DFT results

Q: What does r2SCAN+rVV10 give for the band of the Hf-N stretch of N bonded to two C and Hf (mixed with the rock of CH3 bonded to N; 2 modes per cell) at the reacting site after the step Si-H* + HfCp(NMe2)3 → Si-Hf(C5H5)(NMe2)2* + HNMe2 on dimerized Si(100) slab (2×1 reconstruction, one terminal H per dimer atom) (computational cell 1.2 nm² in area) (remark: the product may have lower forms)?
A: The harmonic wavenumber of the band's lowest mode is 538 cm-1 and the harmonic wavenumber of the band's highest mode is 545 cm-1.

Task: estimate the r2SCAN+rVV10 result for the band of the antisymmetric C-H stretch of CH3 bonded to N (the 3rd highest in wavenumber of 3 such; 2 modes per cell) at the reacting site after the step O-H* + Mo(NtBu)2(NMe2)2 → O-Mo(NtBu)2(NMe2)* + HNMe2 on α-cristobalite SiO2(101) with 4.9 single silanols per nm² (1.6 nm² cell) (remark: such values missed their lab check in r2SCAN+rVV10; the product may have lower forms).
Answer: harmonic wavenumber of the band's lowest mode 3023 cm-1 and harmonic wavenumber of the band's highest mode 3027 cm-1